{"formula": "Ca3DyAs3", "sg": "Cc, #9", "xc": "r²SCAN+rVV10", "formation energy [eV/atom]": -1.5}
{"formula": "YAgSeS", "sg": "R-3m, #166", "xc": "r²SCAN", "formation energy [eV/atom]": -1.5}
{"formula": "UHCl6", "sg": "P-1, #2", "xc": "r²SCAN+rVV10", "formation energy [eV/atom]": -1.6}
{"formula": "HfTiSn", "sg": "P-62m, #189", "xc": "r²SCAN", "formation energy [eV/atom]": -0.4}
{"formula": "NbRh", "sg": "Pmma", "xc": "r²SCAN", "formation energy [eV/atom]": -0.4}
{"formula": "Mg2TaMoO6", "sg": "R3, #146", "xc": "r²SCAN+U", "formation energy [eV/atom]": -2.8}
{"formula": "ZrVAl", "sg": "Imma, #74", "xc": "r²SCAN", "formation energy [eV/atom]": -0.4}
{"formula": "Y2CuP", "sg": "Amm2", "xc": "r²SCAN", "formation energy [eV/atom]": -1.0}
{"formula": "CaLa2I6", "sg": "C2/m", "xc": "r²SCAN+rVV10", "formation energy [eV/atom]": -1.7}
{"formula": "RbCd2InCl6", "sg": "C2/c", "xc": "r²SCAN+rVV10", "formation energy [eV/atom]": -1.5}
{"formula": "FrFe2Br8", "sg": "C2/m, #12", "xc": "r²SCAN+U+rVV10", "formation energy [eV/atom]": -0.8}
{"formula": "YScPt4Si2", "sg": "Amm2", "xc": "r²SCAN", "formation energy [eV/atom]": -1.2}